First-principles data

Crystal; Symmetry; Case; Functional; Remark; Result; measured
orthorhombic Ga2AlAs2Sb; Imm2; -; PBEsol; doubtful: it includes the strain energy of another functional's geometry; ΔE_f -0.23 eV per atom; -
Rb5H4Cl; I4/mmm; (001) surface, 6.2 Å film; PBE; -; "film thickness measured between the outermost atomic centers 3.663 Å; shortest interatomic contact 2.832 Å"; -
orthorhombic Fe5CoNi2; Cmm2; -; r2SCAN; -; "near-Fermi-level density of states (DOS, window half-width ≈ 0.2 eV) 0.635 states/eV per atom; spin polarisation near the Fermi level -55.75 %; maximum local spin moment 2.872 μB"; -
rhombohedral ordered In0.5Ga0.5Te; R-3m; neutral In vacancy, 28-atom cell, from the pure elements; PBEsol; doubtful; formation enthalpy 0.64 eV; -
rhombohedral Sb2Se2Te; R-3m; isolated sheet, 1 layer; PBE+D3(BJ); -; cleaving energy 0.43 J/m2; -
cubic ThB12(001) slab; Fm-3m; 3.8 Å film; r2SCAN; -; surface energy per unit area 3.39 J/m2; -
orthorhombic Pd2GaSb(100) slab; Pmn21; 7.4 Å film; PBEsol; -; surface energy per unit area 1.15 J/m2; -
monoclinic GeSiN2O; Cm; neutral Si vacancy, 30-atom cell; HSE06@PBE; -; "calculated widest gap in the density of states around E_F 1.835 eV; calculated HOMO-LUMO gap 1.789 eV; M_tot per cell 4 μB; maximum local spin moment 0.393 μB"; -
trigonal ZrSn2S5Se; P3m1; substitutional As on the S site (site 2 of 5), 2.86% As; PBE+D3(BJ); -; "lattice constant a 3.697 Å; c lattice constant 17.34 Å; average distance from the impurity site to the 3 nearest atoms 2.676 Å; change in average atomic volume -0.031 %"; -
monoclinic IrPtPd2Si4; Pm; neutral Ir vacancy, 32-atom cell; PBEsol; -; near-Fermi-level density of states (DOS, window half-width ≈ 0.4 eV) 0.224 states/eV per atom; -
orthorhombic LaMnSi2(001) slab; Cmcm; 6.0 Å film; PBEsol; -; "near-Fermi-level density of states (DOS, window half-width ≈ 0.2 eV) 0.578 states/eV per atom; spin polarisation near the Fermi level -22.28 %; maximum local spin moment 2.690 μB"; -
FeSb3 skutterudite; -; substitutional Bi on the Sb site, 1 in 24; PBE; -; substitution energy E_sub 0.37 eV; -
monoclinic Ag2CuSn(010) slab; P21/m; 9.1 Å film; LDA; doubtful: it includes the strain energy of another functional's geometry; surface energy per unit area 1.14 J/m2; -
orthorhombic ordered W0.25Mo0.75Te2; Pmm2; neutral Te vacancy (site 2 of 4), 24-atom cell; GLLB-SC; -; "calculated widest gap in the density of states around E_F 0.529 eV; calculated HOMO-LUMO gap 0.529 eV"; -
monoclinic In4GaAlN6(010) slab; Cm; 10.2 Å film; r2SCAN; -; ionization potential 5.28 eV; -
ε-AuSn2; -; neutral Sn antisite on the Au site, 24-atom cell, Sn-rich; LAK; doubtful: it includes the strain energy of another functional's geometry; formation enthalpy 2.10 eV; -
hexagonal TaNb2N3; P-6m2; -; PBE; -; "lattice constant a 2.957 Å; c lattice constant 8.665 Å"; -
monoclinic Hf3VSe8; C2/m; -; optB88-vdW; doubtful: it includes the strain energy of another functional's geometry; ΔE_f -1.20 eV per atom; -
LiNbO3-type MgSiO3(11-20) slab; -; 4.9 Å film; LDA; -; conduction band minimum below the vacuum level 3.52 eV; -
In2NAs; R3m; -; PBEsol; -; "lattice constant a 3.861 Å; c lattice constant 19.78 Å"; -
tetragonal TiO2; P42/nmc; -; PBE; -; "lattice constant a 3.389 Å; c lattice constant 5.342 Å; crystallographic density D_x 4.324 g/cc; mean distance to the closest neighbouring atom 1.890 Å; average distance from Ti to its 4 nearest neighbors 1.890 Å"; TiO2 (tetragonal 4/mmm): density 4250 kg/m³ (single crystal)
monoclinic ordered ScIn0.5Al0.5O3; Cm; -; r2SCAN; doubtful: it includes the strain energy of another functional's geometry; ΔE_f -3.09 eV per atom; -
Zn5S4Se; R3m; (11-20) surface, 7.8 Å film; PW91; -; ionization potential 6.11 eV; -
β-Si3N4(0001) slab; -; 4.4 Å film; PBE+D3(BJ); -; conduction band minimum below the vacuum level 4.41 eV; Si3N4 (amorphous): electron affinity 2 eV
orthorhombic WMn2B4(010) slab; Immm; 7.7 Å film; r2SCAN; -; "near-Fermi-level density of states (DOS, window half-width ≈ 0.2 eV) 0.357 states/eV per atom; spin polarisation near the Fermi level -0.60 %; maximum local spin moment 3.089 μB"; -
YAlO3; Pnma; (100) surface, 10.7 Å film; PBEsol; -; conduction band minimum below the vacuum level 2.75 eV; -
rhombohedral FeF3; -; substitutional O on the F site, 1 in 24; PBEsol; "not the ground state; doubtful: the cells may be in different spin or electronic states, so their differences needn't come from the stated change"; substitution energy E_sub 2.33 eV; -
PdIn; Pm-3m; (110) surface, 9.2 Å film; PBEsol; -; near-Fermi-level density of states (DOS, window half-width ≈ 0.2 eV) 0.388 states/eV per atom; -
monoclinic Co4PdPtNi8; P2/m; -; MACE-MPA-0 (machine-learned potential); -; "Voigt–Reuss–Hill shear modulus 98.28 GPa; Young's modulus (Voigt–Reuss–Hill average) 254.2 GPa; highest zone-center phonon frequency of the computed cell 298.4 cm^-1; ΔE_mix vs. R-3m Co2PdNi4 and R-3m Co2PtNi4 -0.779 meV/atom; Poisson's ratio from the Hill-averaged bulk and shear moduli 0.293; polycrystalline P-wave velocity 5.758 km/s"; -
zincblende InSb(110) slab; -; 9.4 Å film; r2SCAN; -; conduction band minimum below the vacuum level 3.84 eV; electron affinity 4.59 eV (single crystal, (110) face, photoelectric threshold minus gap)
SrAg2Si2; I4/mmm; -; PBE; -; ΔE_f -0.30 eV per atom; -
KAgO; I4/mmm; Co substituting for Ag, 1 in 12; PBEsol; -; "lattice constant a 9.701 Å; c lattice constant 5.448 Å; average distance from the impurity site to the 2 nearest atoms 1.751 Å; change in average atomic volume -0.970 %"; -